HSE06 predicts that Li₂Sn₂Se₃ (space group C2/m) has a calculated least direct gap of 0.97 eV. rev-vdW-DF2 gives HgTeSe₂ (space group C2/m) a density of 7.32 g/cm³ and an energy above competing phases of 3 meV/atom. r²SCAN gives Pb₂YSbO₆ (space group C2/c) a lattice thermal conductivity in its best direction at 300 K by the Boltzmann equation in r2SCAN of 1.58 W/(m K). strained cells' stresses (r²SCAN+rVV10) gives CuCdAuSiTe₄ (space group I-4) a longitudinal modulus, as AMSET was given it of 83 GPa. r²SCAN gives ScHf₃N₄ (space group Pm-3m) a resistivity at 300 K of 12.2 μΩ cm. r²SCAN+rVV10 predicts that Ga8BiAs7 (space group F-43m) has a density of 5.70 g/cm³ and a cohesive energy of 3.36 eV/atom. r²SCAN predicts that the (100) Fe₁₃Ge₂ surface (space group P-1) has a work function of 4.33 eV. a learned potential, Reuss's bound at 300 K, on a structure that the potential relaxed and DFT didn't predicts that TiNb₂C₂ (space group R-3m) has a Reuss bulk modulus at 300 K by a learned potential of 232.8 GPa. DD-RSH-CAM with spin-orbit coupling gives Mg3ZnTe4 (space group P-43m) a calculated excess of the least direct gap over the band gap by DD-RSH-CAM of 0.00 eV. r²SCAN predicts that AgCuHgSnS₄ (space group I-4) has a volume of 22.9 Å³ per atom. r²SCAN+rVV10 gives the (01-15) surface of In3Se2 (space group R-3m) a surface energy of 0.39 J/m². G0W0@r²SCAN predicts that In₄SbS₈ (space group F-43m) has a narrowing of the bands at the Fermi level by G0W0 from r2SCAN of -21 %, an occupied bandwidth by G0W0 from r2SCAN of 5.06 eV and a quasiparticle weight Z at the Fermi level by G0W0 from r2SCAN of 0.647. r²SCAN+rVV10 gives Ca₃N (space group P-3m1) a ratio of the second-greatest to the greatest of the three principal plasma energies of 1, a share of sunlight that a flat surface absorbs of 52 %, a transmittance of daylight through a film 10 nm thick of 65 %, a plasmonic quality −ε1/ε2 at 1064 nm of 0.66, a reflectance at 1064 nm of 70 % and a contrast of the reflectance between polarisations at 1064 nm of 42 points. r²SCAN+rVV10 predicts that the (113) Hg₄In₅Te surface (space group C2/m) has a work function of 4.05 eV. r²SCAN+U gives SrV2O6 (space group Pnma) a lattice thermal conductivity along a at 300 K by the Boltzmann equation in r2SCAN+U of 2.30 W/(m K), a lattice thermal conductivity along b at 300 K by the Boltzmann equation in r2SCAN+U of 6.58 W/(m K), a lattice thermal conductivity along c at 300 K by the Boltzmann equation in r2SCAN+U of 1.75 W/(m K), a lattice thermal conductivity in its best direction at 300 K by the Boltzmann equation in r2SCAN+U of 6.58 W/(m K), a free path beyond which half of the heat is carried at 300 K by the Boltzmann equation in r2SCAN+U of 11.9 nm and a mean lattice thermal conductivity with one isotope of each element at 300 K by the Boltzmann equation in r2SCAN+U of 3.56 W/(m K). r²SCAN gives stannite Cu2ZnGeS4 (space group I-42m) a volume of 18.5 Å³ per atom.